Calculated properties

Li6MgCl8 [P-42m], temperature: 300 by Boltzmann equation in r2SCAN → directionally averaged lattice contribution to the thermal conductivity at 300 K (DFT, r2SCAN) 3.4 W m-1 K-1, r2SCAN BTE phonon thermal conductivity κ_ph in the direction of poorest heat conduction at 300 K 3.40 W m-1 K-1, ratio of maximum to minimum directional lattice thermal conductivity at 300 K from the Boltzmann transport equation with the r2SCAN functional 1.02, ⟨Γ/ω⟩ (phonon BTE, r2SCAN, 300 K) 2.70 %, coherence fraction κ_C/(κ_P + κ_C) at 300 K from r2SCAN BTE calculations 9.00 %
Mg3VS4 [Pm-3m] by HSE06 → calculated smallest direct band-gap energy E_g,dir 3.45 eV